Calculations on one adsorbed Pb atom on an Ag(111) substrate with r²SCAN+rVV10 yield a nearest-neighbor Ag distance at the lowest-energy site of 2.83 Å, a height h at the preferred adsorption site, above the top atom of the clean surface of 2.23 Å, a Bader partial charge at the energetically preferred site of 0.35 e, a Hirshfeld spin moment (absolute value) of the adsorbed atom at its global-minimum adsorption site of 0.00 μB and a ΔE(hcp − fcc) of 0.040 eV.